[DFT (r2SCAN)] SrPt2CuAl (I-4m2): CIE 1976 lightness = 77, a* = 0.00, colour coordinate b* = 3, chroma C* = 3